First-principles data

Mo4V (010) surface in C2/m, 4.4 Å film / rev-vdW-DF2 / work function 4.84 eV
CrCsSe2 (11-20) surface in R-3m, 3.9 Å film / HSE06 / magnetization M 0.75 μ_B/atom
ZrAuAgK2S4 in C222 / PET-OMat-S (machine-learned potential) / mixing enthalpy with respect to C222 K2Ag2ZrS4 and C222 K2Au2ZrS4 1.354 meV/atom
Zn2GeSiAs4 in I-4 / HSE06 / V/N 22.2 Å^3/atom
Ni3Au3InSn5 in P3m1, neutral Au vacancy (site 2 of 3), 36-atom cell, from the pure elements / HSE06 (remark: doubtful: it includes the strain energy of another functional's geometry) / formation energy E_f 1.32 eV
MoNi2Zn in P4/mmm / PBEsol / θ_D from the mean sound velocity 464.1 K
Al2Pd9Nb in P4/mmm, neutral aluminum-site vacancy (V_{Al}), 48-atom cell / HSE06 / D(E) averaged from about 0.4 eV below to about 0.4 eV above E_F 0.350 states/eV per atom
Hg2NCl in P63/mmc / r2SCAN / ΔH_f 0.05 eV per atom
ZnBa2As2 in C2/c / PBEsol / calculated largest energy gap near the Fermi level 0.569 eV / calculated ε(lowest unoccupied) − ε(highest occupied) 0.569 eV
AuTeSe in P2/c / PBEsol / D(E) averaged from about 0.4 eV below to about 0.4 eV above E_F 0.382 states/eV per atom
V2Ca3O8 in C2/m, substitutional potassium impurity at the calcium site (K_{Ca}) (site 1 of 2), 8.33% K / mBEEF (remark: doubtful) / net magnetic moment of the simulation cell (spin only) 0.420 μB / highest spin magnetic moment among all atomic sites 0.031 μB
In4NP3 in Pmm2, substitutional silicon impurity at the nitrogen site (Si_{N}), 1 in 4 / r2SCAN / energy of substitution 0.73 eV
Zr3Hf2C2N3 (110) surface in I4/mmm, 6.9 Å film / r2SCAN / D(E) averaged from about 0.2 eV below to about 0.2 eV above E_F 0.217 states/eV per atom
ZnSb2 (100) surface in P21/c, 9.8 Å film / HSE06 / calculated E_g (direct) 1.264 eV
CuNiBa6 in P-31c, substitutional zinc impurity at the nickel site (Zn_{Ni}), 1 in 4 / r2SCAN+rVV10 / D(E) averaged from about 0.4 eV below to about 0.4 eV above E_F 1.020 states/eV per atom
ZnCd4S4Se (010) surface in Imm2, 8.1 Å film / HISS+SOC / calculated band gap E_g 2.86 eV
Co3Fe4 in I4/mmm / HSE06 / calculated band gap E_g 0.00 eV
Ga5IrZr3 in P31m, neutral iridium-on-zirconium antisite defect (Ir_{Zr}), 27-atom cell / r2SCAN / avg. 1NN radial relaxation around the defect (+ outward, − inward) -0.026 Å / largest host-atom relaxation distance 0.231 Å
InCu2Ca5 in Fmmm, neutral indium-on-calcium antisite defect (In_{Ca}) (14-fold site), 32-atom cell / vdW-DF2 / D(E) averaged from about 0.4 eV below to about 0.4 eV above E_F 0.737 states/eV per atom
monoclinic ZrO2 in P21/c, (110) surface, 10.9 Å film / r2SCAN+D3(BJ)-ATM / conduction band minimum below the vacuum level 1.85 eV [experiment: ZrO2 (phase not stated): electron affinity 2.5 eV]
γ-Mg2SiO4, substitutional rhenium impurity at the magnesium site (Re_{Mg}), 1 in 8 / r2SCAN+rVV10 (remark: doubtful: it includes the strain energy of another functional's geometry) / energy of substitution 7.18 eV
Mo9Nb3S6As2Se16 in Cm, far pair / rVV10 / D(E) averaged from about 0.4 eV below to about 0.4 eV above E_F 0.485 states/eV per atom / pair association energy (negative favors association) -0.051 eV
Bi2Ag2PbCa in Cm / PBEsol / calculated band gap E_g 0.00 eV
Ag3Mg4 in R-3, neutral magnesium-site vacancy (V_{Mg}) (next to 7 Ag and 7 Mg), 28-atom cell / r2SCAN / avg. 1NN radial relaxation around the defect (+ outward, − inward) -0.211 Å / largest host-atom relaxation distance 2.712 Å
Heusler AlCo2Nb, substitutional iridium impurity at the cobalt site (Ir_{Co}), 1 in 16 / PBEsol / cell length a 5.920 Å / avg. dopant–NN distance (8 neighbors) 2.616 Å / relative change in volume per atom 1.290 %
SnLi4O4 in Cmcm / r2SCAN+D3(BJ) / CBM effective mass 0.53 m₀
Sn3Mn2O8 in C2/m, substitutional phosphorus impurity at the oxygen site (P_{O}) (next to 3 Sn), 1 in 16 / PBEsol / D(E) averaged from about 0.4 eV below to about 0.4 eV above E_F 0.100 states/eV per atom / spin polarization P close to the Fermi level 96.40 % / net magnetic moment of the simulation cell (spin only) 19 μB / highest spin magnetic moment among all atomic sites 4.109 μB
Hf3PtCu2Zn3 in P-62m / HSE06 / D(E) averaged from about 0.2 eV below to about 0.2 eV above E_F 0.561 states/eV per atom
Ti4TaV3N4 in I4mm / PBEsol+DMFT / maximum dynamically screened moment of a d shell in the paramagnetic state 0.228 μB / maximum equal-time d-shell moment 1.882 μB / mass enhancement factor 1.251
HgGeS, (11-20) film, about 9 Å thick, with Pb for the outermost Ge / r2SCAN / ionization potential (IP) 4.21 eV
NbTiO4 (110) surface in I41md, 4.7 Å film / r2SCAN / D(E) averaged from about 0.2 eV below to about 0.2 eV above E_F 0.501 states/eV per atom
NbWSe4 in Pm / r2SCAN+rVV10 / D(E) averaged from about 0.4 eV below to about 0.4 eV above E_F 0.427 states/eV per atom